DFT results

With DFT-r2SCAN, we obtain for Cu$_{3}$InS$_{4}$ (I-42m, tetragonal) a plasma frequency of 3.58 eV, a rms Fermi velocity of 3.50 ×10⁵ m/s, a resistivity times mean free path of 15.0 ×10⁻¹⁶ Ω m², a lowest plasma frequency of 3.42 eV, a highest plasma frequency of 3.87 eV and a resistivity times mean free path along best axis of 13.3 ×10⁻¹⁶ Ω m².